Calculated properties

Task: estimate the transition-state theory on r2SCAN+rVV10 result for the reaction AsH3 → AsH2* + H* (with the H going to the surface's O, opening one of the surface's Si-O bonds) on amorphous SiO2 with 4.1×10¹⁴ OH/cm² (1.45 nm² cell, gas at 10 Pa) (remark: this method missed its lab check on sticking probabilities; one patch of a glass that a learned potential made; the product can fall back, so it assumes a further step that takes 1 s; the slab has a lower form).
Answer: log10(r_net / s⁻¹) per site at 150 °C, competing reactions neglected -20.7, log10(r_net / s⁻¹) per site at 250 °C, competing reactions neglected -18.5, log10(r_net / s⁻¹) per site at 350 °C, competing reactions neglected -17.2 and log10(r_net / s⁻¹) per site at 450 °C, competing reactions neglected -16.3

Task: estimate the transition-state theory on optB88-vdW//r2SCAN+rVV10 result for the reaction MoO2Cl2 → MoO2Cl* + Cl* at a full inhibitor layer of trimethoxy(propyl)silane (bound by Si(nPr)(OMe)3 → SiC5H13O2* + CH2O* + ½ H2; 2.0 per nm²), less one molecule per cell, on pristine W(110) (1.48 nm² cell, gas at 10 Pa) (remark: not checked against measurements; a higher saddle may lie on the way; from a constrained structure, not a true saddle; the reference layer relaxed to a lower form; with estimated vibrations).
Answer: log10(r_net / s⁻¹) per site at 250 °C, competing reactions neglected 4.2, log10(r_net / s⁻¹) per site at 400 °C, competing reactions neglected 4.2 and log10(r_net / s⁻¹) per site at 550 °C, competing reactions neglected 4.1

Q: What does transition-state theory on HSE06-D3(BJ)//r2SCAN+rVV10 give for the reaction [C2H3O2]* + HfI4 → I* + [C2H3O2]HfI3 at a full inhibitor layer of acetic acid (bound by AcOH + NH2* → C2H3O2* + NH3; 4.3 per nm²) on amorphous Si3N4 with surface densities of 4.3 NH2 and 4.3 NH per nm² (1.16 nm² cell, gas at 10 Pa) (remark: not checked against measurements; its edge-sharing tetrahedra may be unusually reactive; one patch of a glass that a learned potential made; the slab has a lower form; with estimated vibrations)?
A: The log10(r_net / s⁻¹) per site at 150 °C, competing reactions neglected is -21.3, the log10(r_net / s⁻¹) per site at 250 °C, competing reactions neglected is -14.9 and the log10(r_net / s⁻¹) per site at 350 °C, competing reactions neglected is -12.3.

Task: estimate the transition-state theory on r2SCAN+rVV10 result for the reaction HfCl4 → HfCl3* + Cl* at a full inhibitor layer of hexanethiol (bound by HexSH → C6H13S* + ½ H2; 5.7 per nm²), less one molecule per cell, on pristine Ru(0001) (1.57 nm² cell, gas at 10 Pa) (remark: not checked against measurements; from a constrained structure, not a true saddle; the inhibitors move aside, over an unknown barrier; the top may be a constrained point on the way into the layer; with estimated vibrations).
Answer: log10(r_net / s⁻¹) per site at 150 °C, competing reactions neglected -9.1, log10(r_net / s⁻¹) per site at 250 °C, competing reactions neglected -7.4 and log10(r_net / s⁻¹) per site at 350 °C, competing reactions neglected -6.3